DFT results

SiO2 on Si(001) (model 3), Si dangling bond (backed by three Si, a centre of the Pb family) with added S near the interface, 0.9 Å into the Si from interface 1
functional: r²SCAN
remark: one site in one model; the site was built around H, so may be tight; a lower structure may be missing; the passivant also bonds to other atoms; its rebonding leaves an atom further out short of a bond; not checked against measurements
binding energy (positive if bound) relative to a free S atom (charge +1 before and after): 4.43 eV
binding energy (positive if bound) relative to a free S atom (charge 0 before and after): 4.25 eV
binding energy (positive if bound) relative to a free S atom (charge -1 before and after): 3.95 eV
binding energy (positive if bound) relative to a free S atom (Fermi level at the VBM of Si): 4.28 eV
binding energy (positive if bound) relative to a free S atom (Fermi level at mid-gap of Si): 4.25 eV
binding energy (positive if bound) relative to a free S atom (Fermi level at the CBM of Si): 4.08 eV

a Si dangling bond (backed by three Si) with added S near the interface of HfO2 on Si(001), 0.6 Å into the Si from interface 1, the upper (001) face of Si against HfO2
functional: r²SCAN
remark: one site in one model; the site was built around H, so may be tight; a lower structure may be missing; the passivant also bonds to other atoms; the defect moves or rebonds away from this site; not checked against measurements
binding energy (positive if bound) relative to a free S atom (charge 0 before and after): 4.16 eV
binding energy (positive if bound) relative to a free S atom (Fermi level at the VBM of Si): 4.16 eV
binding energy (positive if bound) relative to a free S atom (Fermi level at mid-gap of Si): 4.16 eV
binding energy (positive if bound) relative to a free S atom (Fermi level at the CBM of Si): 4.02 eV

S-decorated O vacancy near the interface of amorphous HfO2 on amorphous InGa3Zn2O8, distance from interface 1 into the amorphous HfO2: 0.2 Å
functional: r²SCAN
remark: one site in one model; includes a wider rearrangement of the stack; a lower structure may be missing; the passivant doesn't stay bonded at the defect; an unsure charge correction; not checked against measurements
binding energy (positive if bound) relative to a free S atom (Fermi level at the VBM of amorphous InGa3Zn2O8): 9.23 eV
binding energy (positive if bound) relative to a free S atom (Fermi level at mid-gap of amorphous InGa3Zn2O8): 5.82 eV

As dangling bond backed by one each of Al, Ga and In, with an S atom added, near the interface of Al2O3 on As-terminated In0.5Ga0.5As(001), bottom As-terminated (001) In0.5Ga0.5As/Al2O3 interface #2, site 0.8 Å into In0.5Ga0.5As
functional: r²SCAN
remark: one site in one model; the defect moves or rebonds away from this site; the site was built around H, so may be tight; a lower structure may be missing; the passivant also bonds to other atoms; a nearby site is lower; a lower state of another sort isn't counted; not checked against measurements
binding energy (positive if bound) relative to a free S atom (Fermi level at mid-gap of In0.5Ga0.5As): 3.56 eV